the Σ17 (410)[001] symmetric tilt grain boundary in CsCl-type RuAl | PBEsol + Landauer transport (remark: the same calculation in r2SCAN missed its lab check on pure metals' clean boundaries; a lower structure may exist) | RA of the spin-up channel alone 2.00 fΩ m² | spin-down RA product 2.03 fΩ m²
Mn solute at the fcc Rh Σ7 (321)[-111] STGB, substituting for Rh, 3.7 solute atoms per nm² | LDA + Landauer transport (remark: the same calculation in r2SCAN missed its lab check on pure metals' clean boundaries; what a magnetic solute adds depends strongly on the functional; may not be converged) | RA of the spin-up channel alone 1.09 fΩ m² | spin-down RA product 1.33 fΩ m²
Co substituting for Si at the Σ11 (113)[1-10] symmetric tilt grain boundary in fluorite CoSi2, 1.07 solute atoms per nm² | PBEsol + Landauer transport (remark: the same calculation in r2SCAN missed its lab check on pure metals' clean boundaries; what a magnetic solute adds depends strongly on the functional; the functionals differ on the solute's moment; may not be converged; its magnetic state is unsure) | RA of the spin-up channel alone 3.26 fΩ m² | spin-down RA product 3.26 fΩ m²
Mn substituting for Ti at the (011) twin boundary in C54 TiSi2, 0.88 solute atoms per nm², with a the shortest axis and c the longest | LDA + Landauer transport (remark: the same calculation in r2SCAN missed its lab check on pure metals' clean boundaries; the solute hardly binds there; the solute's site lies off the boundary plane; what a magnetic solute adds depends strongly on the functional; the functionals differ on the solute's moment; may not be converged; its magnetic state is unsure) | RA of the spin-up channel alone 2.16 fΩ m² | spin-down RA product 2.16 fΩ m²
Mn guest atoms at the symmetric (10-13)[1-210] tilt boundary of hcp Ru, substituting for Ru, 4.5 solute atoms per nm² | PBEsol + Landauer transport (remark: the same calculation in r2SCAN missed its lab check on pure metals' clean boundaries; the functionals differ widely on the added resistance; what a magnetic solute adds depends strongly on the functional; may not be converged) | RA of the spin-up channel alone 0.727 fΩ m² | spin-down RA product 0.852 fΩ m²
the fcc Cu(111) / D022 Al3V(112) junction, listed from the bottom up, matched at 19:4 surface cells, strained by up to 2%, each crystal's close-packed rows turned from the last one's by 23° | r2SCAN + Landauer transport (remark: this method missed its lab check on sharp joins of pure metals; an idealized interface; sensitive to the cell, as the crystal has few channels) | RA of the spin-up channel alone 35.7 fΩ m² | spin-down RA product 36.4 fΩ m²
Cu(111)/RuAl(110) interface (fcc/CsCl structure), listed from the bottom up, matched at 18:8 surface cells, strained by up to 1.3%, close-packed rows parallel | PBEsol + Landauer transport (remark: the same calculation in r2SCAN missed its lab check on sharp joins of pure metals; an idealized interface; its magnetic state is unsure) | RA of the spin-up channel alone 2.01 fΩ m² | spin-down RA product 2.01 fΩ m²
manganese substituted on the Cu sublattice at the symmetric (112)[1-10] tilt grain boundary in θ-CuAl2, 1.21 solute atoms per nm² | LDA + Landauer transport (remark: the same calculation in r2SCAN missed its lab check on pure metals' clean boundaries; may include another fault beside the boundary; a lower structure may exist; the functionals differ widely on the added resistance; what a magnetic solute adds depends strongly on the functional; the functionals differ on the solute's moment; may not be converged; its magnetic state is unsure) | RA of the spin-up channel alone 1.49 fΩ m² | spin-down RA product 1.49 fΩ m²